First-principles data

With DFT-LDA, we obtain for ordered InTe0.5Se0.5 [R3m] a lowest optical phonon at the zone centre (negative if imaginary) of 36.28 cm⁻¹.
Calculations on Pb2MgSe2Te [P-3m1] (+0.8% uniaxial strain along [0001]) with PET-MAD-S 1.6 (machine-learned potential) yield a lowest optical phonon at the zone centre (negative if imaginary) of 45.75 cm⁻¹.
With MACE-MPA-0 (machine-learned potential), we obtain for La2RuAlO6 [P4/mmm] a lowest optical phonon at the zone centre (negative if imaginary) of -187.5 cm⁻¹.
With SevenNet-0 (machine-learned potential), we obtain for TiScAl2O6 [R3] a lowest optical phonon at the zone centre (negative if imaginary) of 200.8 cm⁻¹.